Be on the Zr site in monoclinic zirconia (charge -1, spin 1/2, about C1 symmetry, nucleus: Zr with 7 O at 2.05 to 2.21 Å, 2.2 Å from the atom with the most spin) was studied in HSE06 (remark: this charge is never the stable one; the isotropic part is numerically unsure by about 3 MHz; the isotropic part lacks core polarization), where its zirconium-91 principal hyperfine coupling (smallest in magnitude) equals 12.0 MHz, its ⁹¹Zr hyperfine interaction tensor eigenvalue of second-largest magnitude equals 14.0 MHz and its ⁹¹Zr hyperfine interaction tensor eigenvalue of greatest magnitude equals 15.0 MHz.
Within HSE06, the Ta–vacancy complex (Ta_Hf–Vac_O) in ordered Hf0.5Zr0.5O2 in Pc (polar orthorhombic phase, Hf and Zr in alternate (001) planes, charge -2, spin 1/2, on the O site with 1 Hf and 2 Zr at a mean 2.11 Å, about C1 symmetry, nucleus: Zr with 6 O at 2.16 to 2.46 Å and 1 Ta at 2.83 Å, 2.83 Å from the atom with the most spin) (remark: hardly checked against measurements for such a metal; the isotropic part is numerically unsure by about 3 MHz; the isotropic part lacks core polarization) is found to have a zirconium-91 principal hyperfine coupling (smallest in magnitude) of 13.2 MHz, a ⁹¹Zr hyperfine interaction tensor eigenvalue of second-largest magnitude of 20.2 MHz and a ⁹¹Zr hyperfine interaction tensor eigenvalue of greatest magnitude of 28.3 MHz.